| compound | system | functional | remark | Morse-corrected vibrational frequency [cm^-1] |
|---|---|---|---|---|
| Ge(100)-(2×1), with one SH and one H on each dimer, and every SH on the same side of the row | band of the S-H stretch of weakly hydrogen-bonded SH bonded to Ge (one mode per cell) at the reacting site after the step S-H* + SiMe3(NMe2) → S-SiMe3* + HNMe2, 1.3 nm² cell | r2SCAN+rVV10 | the product may have lower forms; rough for a hydrogen-bonded group | 2402 |